Within r2SCAN, Sc8P3NS3 in R-3m is found to have a resistivity × MFP, worst axis of 23.3 ×10⁻¹⁶ Ω m². Nb5VRu6 in Immm was studied in r2SCAN, where its volume-normalised absorption cross-section of a small spherical particle in water over 400–700 nm equals 7.3 μm²/μm³ and its volume-normalised absorption cross-section of a small spherical particle in water over 700–1350 nm equals 2.8 μm²/μm³. Within r2SCAN, CsNbV2O8 in P21/m is found to have a first-neighbor distance r(V–O) of 1.60 Å, a first-neighbor distance r(Nb–O) of 1.92 Å and a first-neighbor distance r(Cs–O) of 3.03 Å. orthoferrite samarium ferrite was studied in r2SCAN+U, where its Sm 5d orbital occupancy per atom equals 1.2, its occupied Sm 5d band centre relative to the VBM equals -3.05 eV, its Fe 3d orbital occupancy per atom equals 5.7, its occupied Fe 3d band centre relative to the VBM equals -5.46 eV, its O 2p orbital occupancy per atom equals 5.0 and its occupied O 2p band centre relative to the VBM equals -2.47 eV. Tl2Mn(H2P2O7)2·2H2O in P-1 was studied in r2SCAN+U, where its separation of the two highest valence bands in the VBM spin channel equals 0.05 eV and its energy separation between the spin-up and spin-down valence-band maxima equals 1.52 eV. Ti3Co4In in P4/mmm was studied in r2SCAN, where its resistivity × MFP, worst axis equals 27.5 ×10⁻¹⁶ Ω m² and its current spin polarization equals 99 %. Within r2SCAN, Fe2Ni5 in C2/c is found to have a resistivity × MFP, worst axis of 12.2 ×10⁻¹⁶ Ω m² and a current spin polarization of 91 %. Within HSE06, VOF2 in P1 is found to have a calculated smallest direct gap of 2.99 eV. Within r2SCAN, Y2MgAg5 in I4/mmm is found to have an average QTAIM charge of Y of 1.61 e, an average QTAIM charge of Mg of 1.51 e and an average QTAIM charge of Ag of -0.95 e. Within r2SCAN, HfNbSnB in P-3m1 is found to have a hafnium electric field gradient (Vzz) of 13.3 ×10²¹ V/m², a η of the EFG at Hf of 0.00, a Hf quadrupolar coupling constant CQ (absolute value) of 1082 MHz, a highest NQR transition frequency for Hf of 232 MHz, a niobium electric field gradient (Vzz) of 0.71 ×10²¹ V/m² and a η of the EFG at Nb of 0.00. Within r2SCAN, CmFe2AsN in Cmcm is found to have a nitrogen electric field gradient (Vzz) of 0.75 ×10²¹ V/m², a η of the EFG at N of 0.15, a N quadrupolar coupling constant CQ (absolute value) of 0.372 MHz and a highest NQR transition frequency for N of 0.293 MHz. Within r2SCAN, Y8IrPd2 in C2/m is found to have a Weiss constant θ of 38 K.